Q: What does HSEsol give for ZnBeSe2 in Pmn2_1?
A: The volume per atom is 19.4 Å3/atom.

Task: estimate the r²SCAN result for Pd5Pb3 in Cmcm.
Answer: volume per atom 19.1 Å3/atom

Task: estimate the r2SCAN+rVV10 result for SbO2(OH)·H2O in P2_1.
Answer: volume per atom 8.4 Å3/atom

Q: What does r²SCAN give for Ta2Cu2In in P4/nmm?
A: The volume per atom is 16.3 Å3/atom.

Task: estimate the r²SCAN result for TaV2O6 in P4_2/mnm.
Answer: volume per atom 10.5 Å3/atom

Task: estimate the r2SCAN+rVV10 result for Ag2SiS3 in Cc.
Answer: volume per atom 20.2 Å3/atom

Q: What does r²SCAN give for ZnIn4As4Te in Cc?
A: The volume per atom is 28.5 Å3/atom.

Q: What does r²SCAN give for MnGa3O6 in P-1?
A: The volume per atom is 10.7 Å3/atom.

Task: estimate the HSE06 result for Cs2NaLaH6 in Fm-3m.
Answer: volume per atom 21.8 Å3/atom

Task: estimate the LDA result for ScZr17Cu6Ga2Si28S3 in Amm2.
Answer: volume per atom 15.8 Å3/atom

Q: What does r2SCANh give for NaBa31Ti7PN32 in P1?
A: The volume per atom is 20.9 Å3/atom.

Q: What does r²SCAN give for FeIr4Ga3 in R3?
A: The volume per atom is 14.2 Å3/atom.